Computed values

formula; space group; system; functional; remark; result; expt.
triclinic Cd2HgSTe4Zn2; P1; 67% unlike-species pairs, P1 ordering; PET-OMat-S (machine-learned potential); -; energy difference ΔE with respect to the C2 ordered configuration -0.713 meV atom⁻¹; -
monoclinic K2Se5; C2/m; -; PET-MAD-S 1.6 (machine-learned potential); -; volume 29 Å3/atom; -
InGa3Tl4Se8; P3m1; on the lattice of InGa3Al4Se8; HSE06+D3; -; calculated band gap 1.0 eV; -
Fe3CoPt4; C2/m; -; EAM (force field); -; volume 13 Å3/atom; -
cubic BRhRuTi; F-43m; -; DFT (PBEsol); without LO-TO splitting; highest optical phonon frequency at Γ 287 cm^-1; -
PbGeGa2F10; C2; -; DFT (PBEsol); -; "a-axis length 8.631 Å; lattice parameter b 6.735 Å; unit-cell edge length c 7.637 Å; theoretical density 4.891 g/cc; ⟨dNN⟩ 1.957 Å; lattice angle β of the conventional cell 111.3 °"; -
tetragonal Ag3Ba2O6Y; P4/mmm; at 4 gigapascals; DFT (PBEsol); -; volume 16 Å3/atom; -
rhombohedral ordered Ge0.125Si0.875; R-3m; (0001)-plane biaxial strain: +1.6%; hybrid DFT (HSE06); -; "average DOS within approximately ±0.2 eV of the Fermi level 0.376 states/eV per atom; E_strained − E_unstrained 5.613 meV atom⁻¹; average in-plane normal stress (+ tensile, − compressive) 2.458 GPa"; -
monoclinic C3HfNTa4; Cm; +0.5% uniaxial strain parallel to [100]; DFT (r2SCAN); -; "a-axis length 10.02 Å; lattice parameter b 4.447 Å; unit-cell edge length c 7.065 Å; theoretical density 14.24 g/cc; ⟨dNN⟩ 2.154 Å; shortest Ta–X distance (X in the first shell) 2.124 Å"; -
monoclinic AgAuCoPdSn4; Cm; -; DFT (PBEsol); -; E_f -0.2 eV atom⁻¹; -
Cu2AsCl; P3m1; at 3 GPa; DFT (PBEsol); -; "average DOS within approximately ±0.2 eV of the Fermi level 0.357 states/eV per atom; average electron speed at the Fermi level 5.174 10⁵ m/s"; -
tetragonal AgBiNa2S4; P-42c; 67% unlike-species pairs, P-4 ordering; GAM; doubtful: it includes the strain energy of another functional's geometry; E_f -0.3 eV atom⁻¹; -
monoclinic GaSbSe; Cm; at 1 gigapascals; hybrid DFT (HSE06); -; calculated smallest direct gap 2.122 eV; -
rhombohedral BiLaMg2O6; R3; -; DFT (PBEsol); -; bulk modulus B 109 GPa; -
CH3BrClF; Pnma; -; rVV10; -; lowest q = 0 optical phonon frequency ν_opt (minus sign if imaginary) 36.56 cm^-1; -
monoclinic Mg2O8Ru3; C2/m; -; DFT-LDA; -; "average DOS within approximately ±0.4 eV of the Fermi level 0.623 states/eV per atom; spin polarization near EF -14.04 %; maximum spin magnetic moment on a single atom 0.991 Bohr magnetons"; -
tetragonal F5FeRb2; P4/mmm; -3% uniaxial strain parallel to [001]; DFT (PBEsol); doubtful: the result may have an error that comes from the set-up or the analysis; maximum spin magnetic moment on a single atom 3.824 Bohr magnetons; unstrained F5FeRb2 (Pnma): ordered moment = 3.4 μB (for Fe, extrapolated to low temperature, non-collinear, neutron diffraction)
cubic AuCu4U; F-43m; +0.8% uniaxial strain parallel to [001]; hybrid DFT (HSE06); not the ground state; calculated band gap 0.0 eV; unstrained AuCu4U (AuBe5 type, F-43m): band gap = 0 eV (a metal, no gap)
orthorhombic O5V2; Pbam; +3% shear, axes [010] and [001]; DFT (r2SCAN); -; effective mass of electrons 1.02 m₀; -
trigonal CaK2Se2; P-3m1; (10-10)-plane biaxial strain: -0.8%; PBEsol+D3(BJ); -; effective mass of electrons 0.24 m₀; -
orthorhombic FeNi4Ru; Pmmm; -; DFT (PBEsol); -; "a-axis length 2.507 Å; lattice parameter b 3.534 Å; unit-cell edge length c 7.475 Å; theoretical density 9.820 g/cc; ⟨dNN⟩ 2.463 Å"; -
monoclinic C6HBr2N3O6; C2; at 3 gigapascals; rVV10; without LO-TO splitting; highest optical phonon frequency at Γ 3182 cm^-1; -
CrZn12; Im-3; -; DFT (r2SCAN); "not the ground state; doubtful; without LO-TO splitting"; highest optical phonon frequency at Γ 249 cm^-1; -
cubic AuCr3; Pm-3n; lattice fixed to that of V3Au; HSE03; doubtful; spin polarization near EF -20.64 %; -